DFT results

DFT (PBEsol) run on copper cadmium tin oxide (Cu2CdSnO4) [C2/m, #12], (001) biaxial strain, ε = +0.75% finished: volume per atom = 14.0 Å^3/atom